| crystal | symmetry | system | method | remark | result |
|---|---|---|---|---|---|
| rhombohedral AgAuO₈I₂ | R3m | - | MACE-MPA-0+D3(BJ) (machine-learned potential) | without LO-TO splitting | top optical phonon 757 cm⁻¹ |
| trigonal Sn₂GeSe₆ | P3̄1m | - | DFT-LDA | - | shear modulus (Hill average) 20.55 GPa; Young's modulus (Hill average) 52.30 GPa; elastic constant C11 121.5 GPa; elastic constant C12 34.47 GPa; elastic constant C13 20.40 GPa |
| hexagonal MoSSe | P6̄m2 | -0.8% biaxial strain parallel to (0001) | PBE+D3(BJ) | - | energy relative to the unstrained cell 2.042 meV/atom; mean in-plane stress, positive in tension -2.070 GPa |
| trigonal ReMo₃S₅Se₃ | P3m1 | +1.6% biaxial strain parallel to (0001) | DFT (PBE) | - | net moment 0.04 μB per atom |
| monoclinic Cu₅Pt | C2/m | - | WC | - | volume 12.1 Å³ per atom |
| monoclinic MgGeZn₂O₄ | Cm | - | DFT (PBE) | doubtful | hole mass (harmonic mean over directions) 2.622 m_e |
| trigonal ordered CdS₀.₇₅Se₀.₂₅ | P3m1 | - | HSE06@PBE | - | calculated smallest direct gap 1.683 eV |
| tetragonal ScSi₂TaO₈ | I4̄m2 | - | DFT (PBEsol) | without LO-TO splitting | top optical phonon 1031 cm⁻¹ |